Computed values

At the HSE level, CsZnAuSe$_2$ (Cmme) shows a calculated least direct gap of 2.81 eV.
At the HSE level, NdBi$_2$AuO$_4$ (P4/mmm) (remark: 4f levels left out) shows a calculated least direct gap of 1.26 eV.
According to HSE, LiSrP (P63/mmc) has a calculated least direct gap of 2.16 eV, a density of 3.15 g/cm³ and an energy above competing phases of -65 meV/atom.
At the HSE level, La$_2$Cm$_4$O$_9$ (P31m) shows a calculated least direct gap of 4.77 eV.
According to HSE, rhombohedral perovskite RbGeI$_3$ has a calculated least direct gap of 1.00 eV.
According to r²SCAN+rVV10, TlTaN$_2$Br$_6$ (Cm) has a calculated least direct gap of 2.25 eV.
According to HSEsol, chalcopyrite AgGaS$_2$ has a calculated least direct gap of 2.18 eV, a density of 4.79 g/cm³ and an energy above competing phases of -89 meV/atom. In experiments on it, the band gap is 2.73 eV and the density is 4.72 g/cm³ (chalcopyrite, X-ray).
According to HSE, TlCu$_3$Te$_2$ (C2/m) has a calculated least direct gap of 0.79 eV.
At the r²SCAN0 level, RbNbF$_6$ (R-3) shows a calculated least direct gap of 9.07 eV, a density of 3.78 g/cm³ and an energy above competing phases of -52 meV/atom.
At the r²SCAN+U level, TlVCl$_3$ (Pnma) shows a calculated least direct gap of 2.88 eV.
At the HSE level, Mg$_2$CdWN$_4$ (Pmn2$_1$) shows a calculated least direct gap of 3.93 eV.
At the HSE level, Bi$_2$TcO$_5$ (C2/c) shows a calculated least direct gap of 2.44 eV and a density of 9.05 g/cm³.
At the HSE level, Li2UMo2O10 (P-1) shows a calculated least direct gap of 4.64 eV.
At the r²SCAN+rVV10 level, Cs$_2$NiI$_4$ (I4/mmm) shows a calculated least direct gap of 1.40 eV.
According to HSE, BeCrO$_4$ (I-4) has a calculated least direct gap of 4.00 eV.
According to HSE, AgHgSBr (Pmma) has a calculated least direct gap of 2.69 eV.
According to HSEsol, Tl$_2$AgI$_3$ (R-3) has a calculated least direct gap of 3.16 eV, a calculated band gap with spin-orbit coupling of 2.69 eV, a density of 7.34 g/cm³ and an energy above competing phases of -4 meV/atom.
At the HSE level, NaBiSe$_2$ (R-3m) shows a calculated least direct gap of 1.81 eV.
According to GGA-PBE, Mn$_4$O$_3$(OH)$_3$Br$_2$ (R3m) has a calculated least direct gap of 1.19 eV.
According to r²SCAN+rVV10, Na$_2$CuBe$_3$P$_3$ (P-6m2) has a calculated least direct gap of 1.45 eV.
At the HSE level, AgZnAsS$_4$ (I-4) shows a calculated least direct gap of 2.78 eV.
At the HSE level, Zn$_4$BeTe$_5$ (I-4) shows a calculated least direct gap of 2.72 eV.
At the HSE level, NaBePO4 (I-4) shows a calculated least direct gap of 7.89 eV, a density of 2.68 g/cm³ and an energy above competing phases of -70 meV/atom. Experimentally, NaBePO4 (beryllonite, P21/c) has a density of 2.81 g/cm³ (298 K).
At the HSE level, KLiP$_2$O$_6$ (P2$_1$) shows a calculated least direct gap of 7.35 eV.